Simulation summary

TiIrSi (Pnma) by PBEsol -> a-axis lattice constant 6.209 angstrom, b 3.845 angstrom, lattice constant c 7.185 angstrom